Simulation summary

CuLi4Mn3O16P4 (#6)
functional: r2SCAN+U
electrons per atom (filled shells, Cu 3d): 9.2
band centre from the valence band top (filled shells, Cu 3d): -2.53 eV
electrons per atom (filled shells, Mn 3d): 5.2
band centre from the valence band top (filled shells, Mn 3d): -2.41 eV
electrons per atom (filled shells, P 3p): 1.1
band centre from the valence band top (filled shells, P 3p): -6.72 eV

Mn2NbNi3O24P6 (#1)
functional: r2SCAN+U
net moment: 0.36 μB per atom

CrNTi (#129)
functional: r2SCAN
mean Bader charge (Cr): 0.08 e
mean Bader charge (Ti): 1.73 e
mean Bader charge (N): -1.81 e

Ga2SSe2 (#109)
functional: r2SCAN+rVV10
energy of formation: -0.68 eV per atom

Cl4Cs2I2Ta (#139)
functional: r2SCAN+rVV10
energy of formation: -1.73 eV per atom

Cr4GaGeN2 (P-6m2)
functional: r2SCAN
resistivity times mean free path along worst axis: 60.4 ×10⁻¹⁶ Ω m²

GdKSSe (#160)
functional: r2SCAN+rVV10
Curie Weiss temperature: -11 K

Ca3Ge8Rh3 (#12)
functional: r2SCAN
states at the Fermi level: 0.37 per eV per atom